Calculated properties

surface reaction COH_ads → CO_ads + H_ads on tetragonal MoSi2(110) terminated by both Mo and Si atoms by harmonic transition-state theory on optB88-vdW//rev-vdW-DF2 (remark: the same calculation in rev-vdW-DF2 missed its lab check on barriers) -> log10 of the forward rate constant in s⁻¹ (200 °C) 4.4, log10 of the forward rate constant in s⁻¹ (300 °C) 5.9, log10 of the forward rate constant in s⁻¹ (400 °C) 6.9, log10 of the backward rate constant in s⁻¹ (300 °C, per site at unit coverages) -3.9
reaction Ni(acac)2* → Ni(acac)* + acac* on Ni/Si-terminated NiSi(111) precovered with 3.9 I per nm², 1.54 nm² cell, acac: acetylacetonate by harmonic transition-state theory on r²SCAN+rVV10//rev-vdW-DF2 (remark: the same calculation in rev-vdW-DF2 missed its lab check on clean surfaces' barriers; no saddle, and the path may rise further; may be too fast, as any rise to the separated fragments isn't counted; DFT didn't follow the whole path) -> log10 of the forward rate constant in s⁻¹ (200 °C) 9.3, log10 of the forward rate constant in s⁻¹ (300 °C) 10.0, log10 of the forward rate constant in s⁻¹ (400 °C) 10.4, log10 of the reaction probability per collision from the gas (300 °C, if the layer doesn't block it) 0.0
the reaction Rh(acac)(cod)* → Rh(acac)* + cod* on Rh(111) precovered with 11.4 Al per nm², 1.57 nm² cell, acac: acetylacetonate, cod: 1,5-cyclooctadiene by harmonic transition-state theory on optB88-vdW//rev-vdW-DF2 (remark: the same calculation in rev-vdW-DF2 missed its lab check on clean surfaces' barriers; a bond is so stretched that an adsorbate may be little more than its pieces; the layer has a lower arrangement that the search missed; the barrier may be far too high, as the path may not begin at the reactant's lowest pose; the saddle has no imaginary mode on a rigid slab; the surface itself rearranges; the search may have missed a lower arrangement of the layer; may be too fast, as any rise to the separated fragments isn't counted) -> log10 of the forward rate constant in s⁻¹ (200 °C) 1.9, log10 of the forward rate constant in s⁻¹ (300 °C) 4.1, log10 of the forward rate constant in s⁻¹ (400 °C) 5.6
the reaction cyclo[CH(SiH3)CHCHCHCH]* → cyclo[CH(SiH2)CHCHCHCH]* + H* on Si/Ti-terminated Ti5Si3(0001) by harmonic transition-state theory on r²SCAN+rVV10//rev-vdW-DF2 (remark: the same calculation in rev-vdW-DF2 missed its lab check on barriers; run without spin, with rev-vdW-DF2's change with spin added; the program warned about an electronic state; it probably has a faster way to split) -> log10 of the forward rate constant in s⁻¹ (200 °C) 9.0, log10 of the forward rate constant in s⁻¹ (300 °C) 9.7, log10 of the forward rate constant in s⁻¹ (400 °C) 10.2, log10 of the backward rate constant in s⁻¹ (300 °C, per site at unit coverages) -2.0, log10 of the reaction probability per collision from the gas (300 °C) 0.0
reaction Al(N(CH3)2)3* → Al(N(CH3)2)2* + N(CH3)2* on Al-terminated θ-CuAl2(001) precovered with 8.2 Cl per nm², in-plane cell area 1.83 nm² by harmonic transition-state theory on optB88-vdW//rev-vdW-DF2 (remark: the same calculation in rev-vdW-DF2 missed its lab check on clean surfaces' barriers; the surface itself rearranges; the layer rearranges into a higher form than its reference, and a lower one may exist; getting through the layer probably has a higher barrier; only an estimate, as no saddle converged; may be too fast, as any rise to the separated fragments isn't counted) -> log10 of the forward rate constant in s⁻¹ (200 °C) -5.3, log10 of the forward rate constant in s⁻¹ (300 °C) -3.0, log10 of the forward rate constant in s⁻¹ (400 °C) -1.3, log10 of the reaction probability per collision from the gas (300 °C, if the layer doesn't block it) -11.8
reaction N2H4* → 2 NH2* on Mo(321) precovered with 1.2 PhEt per nm², 1.67 nm² cell, PhEt: ethylbenzene by harmonic transition-state theory on rev-vdW-DF2 (remark: this method missed its lab check on clean surfaces' barriers) -> log10 of the forward rate constant in s⁻¹ (200 °C) 12.5, log10 of the forward rate constant in s⁻¹ (300 °C) 12.7, log10 of the forward rate constant in s⁻¹ (400 °C) 12.8, log10 of the backward rate constant in s⁻¹ (300 °C, per site at unit coverages) -19.4
CO release from adsorbed Ir(acac)(CO)2, leaving Ir(acac)(CO)* and CO*, over Ir(111) at a precoverage of 3.7 NH per nm², 1.61 nm² cell, acac: acetylacetonate by harmonic transition-state theory on optB88-vdW//rev-vdW-DF2 (remark: the same calculation in rev-vdW-DF2 missed its lab check on clean surfaces' barriers; the layer has a lower arrangement that the search missed; the search may have missed a lower arrangement of the layer; may be too fast, as any rise to the separated fragments isn't counted) -> log10 of the forward rate constant in s⁻¹ (200 °C) 6.2, log10 of the forward rate constant in s⁻¹ (300 °C) 7.4, log10 of the forward rate constant in s⁻¹ (400 °C) 8.3, log10 of the reaction probability per collision from the gas (300 °C, if the layer doesn't block it) 0.0
NH2* decomposition into NH* and H* on ruthenium (10-15) precovered with 8.9 NH nm⁻², in-plane cell area 1.35 nm² by harmonic transition-state theory on optB88-vdW//rev-vdW-DF2 (remark: the same calculation in rev-vdW-DF2 missed its lab check on clean surfaces' barriers) -> log10 of the forward rate constant in s⁻¹ (200 °C) -1.5, log10 of the forward rate constant in s⁻¹ (300 °C) 1.2, log10 of the forward rate constant in s⁻¹ (400 °C) 3.1